DFT results

With r2SCAN meta-GGA, we obtain for the (111) surface of Co3SnB in Pm-3m (ending in half a plane of B over Co3Sn) a work function φ of 4.70 eV.